Simulation summary

Crystal	Symmetry	System	measured	Theory	Result
fluorite CeO2	-	-	zone-centre LO phonon 597 cm⁻¹ (F1u mode)	PBE0	highest phonon at Γ with LO-TO splitting 589 cm⁻¹; LO phonon at Γ 589 cm⁻¹
KAsSe2	Cc, monoclinic	-	-	HSE	calculated least direct gap 2.48 eV
La2Ti2O7	P21	on the r2SCAN structure	band gap 3.8 eV (monoclinic perovskite)	B3LYP	calculated least direct gap 4.79 eV
monoclinic Sn5Cu6	-	-	formation enthalpy -77.4 kJ/mol (η', 298 K)	r2SCANh	formation energy 0.01 eV/atom